{"formula": "a single In adatom at a B step (with a triangular microfacet) of Ir(111)", "xc": "r2SCAN+rVV10", "remark": "the program warned about an electronic state", "nearest-neighbour distance to Ir at the foot of the step [Å]": 2.78, "QTAIM charge at the foot of the step [e]": 0.61, "magnitude of the Hirshfeld spin moment at the step's foot [μB]": 0.00}